Task: estimate the r2SCAN+rVV10 result for a full inhibitor layer of pentanenitrile (bound by BuCN + H* → C5H10N*) on amorphous Al2O3 with 7.2 OH per nm² (1.11 nm² cell, 4.5 molecules per nm²) (remark: one patch of a glass that a learned potential made; sensitive to the site; some protons have moved; the slab has a lower form; this layer may not form).
Answer: average carbon–oxygen distance for the bonds that attach the adsorbate to the surface 1.34 Å, average Bader charge on each molecule's largest adsorbed fragment 0.73 e and inhibitor-induced change in the dipole moment of the cell, relative to the uninhibited surface, positive if its positive end points away from the surface 0.13 e Å